Computed values

Q: What does r2SCAN+rVV10 with HSE06 band edges give for I4/mmm Ba4Sb2O(001) on P-3m1 La2O3(01-11)?
A: The valence band offset ΔEv (positive if lower in La2O3) is 3.09 eV and the conduction band offset ΔEc (positive if lower in La2O3) is -1.23 eV.